Calculated properties

According to r²SCAN, Hf4 N2 P1 Sn1 in P6̄m2, #187 has a P 3p electron count per atom (filled states) of 3.7, a normalized first moment of the occupied P 3p projected density of states about EF of -3.94 eV, a N 2p electron count per atom (filled states) of 4.0 and a normalized first moment of the occupied N 2p projected density of states about EF of -5.98 eV.

According to r²SCAN, Ca6 Cu1 Ga5 in Cmmm, #65 has a Cu 3d electron count per atom (filled states) of 9.9, a normalized first moment of the occupied Cu 3d projected density of states about EF of -2.59 eV, a Ga 4s electron count per atom (filled states) of 1.6, a normalized first moment of the occupied Ga 4s projected density of states about EF of -5.84 eV, a Ga 4p electron count per atom (filled states) of 2.8 and a normalized first moment of the occupied Ga 4p projected density of states about EF of -1.45 eV.

At the r²SCAN level, Tb3Rh3Ga8 in Immm shows a Tb 5d electron count per atom (filled states) of 2.1, a normalized first moment of the occupied Tb 5d projected density of states about EF of -2.63 eV, a Rh 4d electron count per atom (filled states) of 8.3, a normalized first moment of the occupied Rh 4d projected density of states about EF of -2.59 eV, a Ga 4s electron count per atom (filled states) of 1.0 and a normalized first moment of the occupied Ga 4s projected density of states about EF of -6.93 eV.

According to r²SCAN, Pt2 Ru1 in I4/mmm, #139 has a Ru 4d electron count per atom (filled states) of 7.2, a normalized first moment of the occupied Ru 4d projected density of states about EF of -3.17 eV, a Pt 5d electron count per atom (filled states) of 8.9 and a normalized first moment of the occupied Pt 5d projected density of states about EF of -3.97 eV.

At the r²SCAN+U level, Mg30 Mn1 Nb1 O32 in P4/mmm, #123 shows a Mn 3d electron count per atom (filled states) of 5.2, a Mn 3d-band center vs. VBM (occupied states) of -4.64 eV, a Nb 4d electron count per atom (filled states) of 3.9, a Nb 4d-band center vs. VBM (occupied states) of -2.25 eV, an O 2p electron count per atom (filled states) of 5.5 and an O 2p-band center vs. VBM (occupied states) of -5.91 eV.

According to r²SCAN, Ba2 O5 Te1 in C2, #5 has an O 2p electron count per atom (filled states) of 5.2 and an O 2p-band center vs. VBM (occupied states) of -1.77 eV.

At the r²SCAN+U level, Cd2 Mo1 Np1 O8 in Cmmm, #65 shows a Mo 4d electron count per atom (filled states) of 3.3, a Mo 4d-band center vs. VBM (occupied states) of -3.96 eV, an O 2p electron count per atom (filled states) of 4.8 and an O 2p-band center vs. VBM (occupied states) of -2.44 eV.

According to r²SCAN, F1 O1 Ru1 in P4₁2₁2, #92 has a Ru 4d electron count per atom (filled states) of 6.3, a normalized first moment of the occupied Ru 4d projected density of states about EF of -2.29 eV, an O 2p electron count per atom (filled states) of 4.8, a normalized first moment of the occupied O 2p projected density of states about EF of -5.58 eV, a F 2p electron count per atom (filled states) of 5.6 and a normalized first moment of the occupied F 2p projected density of states about EF of -7.16 eV.

At the r²SCAN level, Ga1 Mo1 Ti3 in Cmcm, #63 shows a Ga 4p electron count per atom (filled states) of 2.7 and a normalized first moment of the occupied Ga 4p projected density of states about EF of -2.71 eV.

At the r²SCAN+U level, La1 O6 Sr1 Ti2 in I4̄2m, #121 shows an O 2p electron count per atom (filled states) of 5.0 and a normalized first moment of the occupied O 2p projected density of states about EF of -5.60 eV.

According to r²SCAN, Ca2 Cu3 Ge4 Zn1 in P4̄m2, #115 has a Ge 4p electron count per atom (filled states) of 3.5 and a normalized first moment of the occupied Ge 4p projected density of states about EF of -3.01 eV.

At the r²SCAN+U level, O8 Si2 V3 in Pc, #7 shows a V 3d electron count per atom (filled states) of 3.2, a V 3d-band center vs. VBM (occupied states) of -2.42 eV, a Si 3p electron count per atom (filled states) of 0.9, a Si 3p-band center vs. VBM (occupied states) of -6.90 eV, an O 2p electron count per atom (filled states) of 5.1 and an O 2p-band center vs. VBM (occupied states) of -5.31 eV.

According to r²SCAN, Ag2 Au6 In1 in C2/m, #12 has an Ag 4d electron count per atom (filled states) of 9.8, a normalized first moment of the occupied Ag 4d projected density of states about EF of -4.79 eV, an Au 5d electron count per atom (filled states) of 9.8, a normalized first moment of the occupied Au 5d projected density of states about EF of -4.47 eV, an In 5s electron count per atom (filled states) of 1.4 and a normalized first moment of the occupied In 5s projected density of states about EF of -6.24 eV.

According to r²SCAN, Al6 Ga2 Sr1 in P4/mmm, #123 has a Ga 4s electron count per atom (filled states) of 1.2, a normalized first moment of the occupied Ga 4s projected density of states about EF of -6.61 eV, a Ga 4p electron count per atom (filled states) of 2.5, a normalized first moment of the occupied Ga 4p projected density of states about EF of -3.03 eV, an Al 3p electron count per atom (filled states) of 2.1 and a normalized first moment of the occupied Al 3p projected density of states about EF of -4.23 eV.

At the r²SCAN+rVV10 level, (NH₄)₂Zn₂P₆O₁₈·8H₂O in P1̄, #2 shows a P 3p electron count per atom (filled states) of 1.1, a P 3p-band center vs. VBM (occupied states) of -5.63 eV, an O 2p electron count per atom (filled states) of 5.0 and an O 2p-band center vs. VBM (occupied states) of -3.11 eV.

According to r²SCAN, Rh3 Ta1 Zr2 in Immm, #71 has a Zr 4d electron count per atom (filled states) of 2.9, a normalized first moment of the occupied Zr 4d projected density of states about EF of -2.60 eV, a Ta 5d electron count per atom (filled states) of 3.8, a normalized first moment of the occupied Ta 5d projected density of states about EF of -3.52 eV, a Rh 4d electron count per atom (filled states) of 8.2 and a normalized first moment of the occupied Rh 4d projected density of states about EF of -3.37 eV.

At the r²SCAN+U level, Al2 Ba3 O8 Pu1 in P3̄m1, #164 shows a Pu 5f electron count per atom (filled states) of 4.8, a Pu 5f-band center vs. VBM (occupied states) of -1.35 eV, an O 2p electron count per atom (filled states) of 5.1 and an O 2p-band center vs. VBM (occupied states) of -2.29 eV.

According to r²SCAN+rVV10, K1 Mg1 Sb1 in P4/nmm, #129 has a K 3p electron count per atom (filled states) of 6.0, a K 3p-band center vs. VBM (occupied states) of -14.54 eV, a Sb 5s electron count per atom (filled states) of 1.8, a Sb 5s-band center vs. VBM (occupied states) of -8.42 eV, a Sb 5p electron count per atom (filled states) of 4.9 and a Sb 5p-band center vs. VBM (occupied states) of -1.46 eV.

According to r²SCAN+rVV10, Bi1 La4 P1 Te2 in P2/m, #10 has a La 5d electron count per atom (filled states) of 2.1, a La 4f electron count per atom (filled states) of 0.2, a normalized first moment of the occupied La 4f projected density of states about EF of -2.07 eV, a Bi 6s electron count per atom (filled states) of 1.5, a normalized first moment of the occupied Bi 6s projected density of states about EF of -10.82 eV and a Bi 6p electron count per atom (filled states) of 3.6.

According to r²SCAN, gadolinium zirconate (Gd₂Zr₂O₇) in Fd3̄m, #227 has an O 2p electron count per atom (filled states) of 4.9 and an O 2p-band center vs. VBM (occupied states) of -1.98 eV.

At the r²SCAN level, Gd2 Pb1 Pd2 in P4/mbm, #127 shows a Pb 6s electron count per atom (filled states) of 1.5, a normalized first moment of the occupied Pb 6s projected density of states about EF of -8.90 eV, a Pb 6p electron count per atom (filled states) of 2.8 and a normalized first moment of the occupied Pb 6p projected density of states about EF of -2.43 eV.

At the r²SCAN level, Hf3 Si2 in P4/mbm, #127 shows a Hf 5d electron count per atom (filled states) of 3.2, a normalized first moment of the occupied Hf 5d projected density of states about EF of -2.02 eV, a Si 3p electron count per atom (filled states) of 3.0 and a normalized first moment of the occupied Si 3p projected density of states about EF of -3.30 eV.

According to r²SCAN, Ir1 Pd2 V1 in Amm2, #38 has a V 3d electron count per atom (filled states) of 3.7, a normalized first moment of the occupied V 3d projected density of states about EF of -2.28 eV, an Ir 5d electron count per atom (filled states) of 7.9, a normalized first moment of the occupied Ir 5d projected density of states about EF of -3.24 eV, a Pd 4d electron count per atom (filled states) of 9.2 and a normalized first moment of the occupied Pd 4d projected density of states about EF of -3.60 eV.

According to r²SCAN, CaLaRu2Ge2 in P4mm has a Ge 4s electron count per atom (filled states) of 1.4, a normalized first moment of the occupied Ge 4s projected density of states about EF of -9.12 eV, a Ge 4p electron count per atom (filled states) of 3.0 and a normalized first moment of the occupied Ge 4p projected density of states about EF of -3.13 eV.

At the r²SCAN level, Bi2 F11 Hf1 in Ibam, #72 shows a Bi 6s electron count per atom (filled states) of 1.7, a normalized first moment of the occupied Bi 6s projected density of states about EF of -7.39 eV, a Bi 6p electron count per atom (filled states) of 0.9, a normalized first moment of the occupied Bi 6p projected density of states about EF of -4.78 eV, a Hf 5d electron count per atom (filled states) of 1.4 and a normalized first moment of the occupied Hf 5d projected density of states about EF of -4.22 eV.

According to r²SCAN+U, Bi25MnO40 in C2 has a Bi 6s electron count per atom (filled states) of 1.7, a Bi 6s-band center vs. VBM (occupied states) of -8.59 eV, a Bi 6p electron count per atom (filled states) of 1.4, a Bi 6p-band center vs. VBM (occupied states) of -3.77 eV, a Mn 3d electron count per atom (filled states) of 4.8 and a Mn 3d-band center vs. VBM (occupied states) of -4.34 eV.

At the r²SCAN level, ZrIrPdCu in Pmmm shows a Cu 3d electron count per atom (filled states) of 9.7 and a normalized first moment of the occupied Cu 3d projected density of states about EF of -3.48 eV.

According to r²SCAN, In1 Mg2 Pt3 in P3̄m1, #164 has a Pt 5d electron count per atom (filled states) of 9.3, a normalized first moment of the occupied Pt 5d projected density of states about EF of -3.35 eV, an In 5s electron count per atom (filled states) of 1.2, a normalized first moment of the occupied In 5s projected density of states about EF of -7.01 eV, an In 5p electron count per atom (filled states) of 2.6 and a normalized first moment of the occupied In 5p projected density of states about EF of -4.18 eV.

According to r²SCAN, Au2 Mg5 Zn1 in Pbam, #55 has an Au 5d electron count per atom (filled states) of 9.8, a normalized first moment of the occupied Au 5d projected density of states about EF of -5.09 eV, a Zn 3d electron count per atom (filled states) of 10 and a normalized first moment of the occupied Zn 3d projected density of states about EF of -7.70 eV.

According to r²SCAN+rVV10, K3 La1 P2 S8 in P2₁/c, #14 has a S 3p electron count per atom (filled states) of 4.7 and a S 3p-band center vs. VBM (occupied states) of -2.04 eV.

According to r²SCAN, Co1 Cu1 In4 Sc2 in Amm2, #38 has an In 5s electron count per atom (filled states) of 1.1, a normalized first moment of the occupied In 5s projected density of states about EF of -6.11 eV, an In 5p electron count per atom (filled states) of 2.5 and a normalized first moment of the occupied In 5p projected density of states about EF of -3.11 eV.

According to r²SCAN+rVV10, Pa1 Pb1 S6 U1 in P3̄1c, #163 has a U 6d electron count per atom (filled states) of 2.6, a U 5f electron count per atom (filled states) of 2.8, a U 5f-band center vs. VBM (occupied states) of -1.28 eV, a S 3p electron count per atom (filled states) of 4.4 and a S 3p-band center vs. VBM (occupied states) of -2.40 eV.